Calculated properties

Formula  Symmetry  Case  Theory  Calculated VBM–CBM gap [eV]
HfZr3O8  No. 38  -3% biaxial strain in the (001) plane  HSE06@PBE  6.41
CdSn5O6  No. 8  at 10 GPa  r2SCAN+rVV10  0.00